We ran r2SCAN on HSE06 geometries on a complex of a Sn atom occupying a Ga lattice site and a vacant Ga site (Sn(Ga)–Vac(Ga)) in β-Ga₂O₃ (charge 0, spin 1, on the Ga site with 4 O at a mean 1.84 Å and the Ga site with 4 O at a mean 1.84 Å, about C2h symmetry, nucleus: Ga with 4 O at 1.83 to 1.88 Å, 3.27 Å from the atom with the most spin, mean of 4 alike) (remark: the isotropic part lacks core polarization; in a test radical the isotropic part was over 25% off the all-electron value) and found that its isotropic hf interaction constant a of ⁶⁹Ga is -1.66 MHz and its Ga-69 dipolar hyperfine constant A_dip (A∥ = A_iso + 2A_dip) is 0.20 MHz.
When HBr-mediated Al–N bond scission in the AlN model cluster Al(OH)₂(H₂O)-NHAl(OH)₂(H₂O) in water (extra explicit H2O: 3, etchant: 1 mol/L, preassociated, pathway: metal binds incoming ligand first) is calculated with PBE0-D3(BJ)/SMD//B3LYP-D4 (remark: this method missed its lab check; includes the metal's uptake of water; the metal may hold too few waters; forms with a further bridge, which can be much lower, were left out), the reactant-complex free energy at 25 °C, referenced to the free reactants is -37.5 kJ mol⁻¹, the Gibbs free energy of the first transition state (Al-Br bond formation) relative to the separated reactants at 25 °C is -5.8 kJ mol⁻¹, the Gibbs free energy of the intermediate (bond intact, new non-water ligand on the metal) relative to the separated reactants at 25 °C is -11.1 kJ mol⁻¹, the ΔG‡(TS2) with respect to the separated reactants for Al–N bond scission at 25 °C is 38.2 kJ mol⁻¹ and the Gibbs energy ΔG of the post-reactive complex relative to the reactants at infinite separation (25 °C) is -54.2 kJ mol⁻¹.